YAg2Zn2 in I4/mmm / DFT (r2SCAN) / volume-specific absorption cross-section σ_abs/V of a small sphere in H₂O (400–700 nm) 37 μm²/μm³ / volume-specific absorption cross-section σ_abs/V of a small sphere in H₂O (700–1350 nm) 2.5 μm²/μm³
SnHfCa2O6 in P21/c, no. 14 / DFT (r2SCAN) / number of electrons in occupied 5d states per Hf atom 1.8 / band center ε_5d − E_VBM of occupied Hf states -2.53 eV / number of electrons in occupied 5s states per Sn atom 0.6 / band center ε_5s − E_VBM of occupied Sn states -5.86 eV / number of electrons in occupied 5p states per Sn atom 0.9 / band center ε_5p − E_VBM of occupied Sn states -3.39 eV
MoPu2Ba3O9 in Pc, no. 7 / r2SCAN+U / site-projected magnetic moment of Mo -1.09 μB
PuNp3Na4S8 in R-3m, no. 166 / DFT (r2SCAN) / effective DOS N_v (T = 300 K) 7.1e+19 cm^-3 / splitting between the top valence band and the next same-spin band 0.00 eV / energy offset to the valence-band maximum of the other spin channel 2.26 eV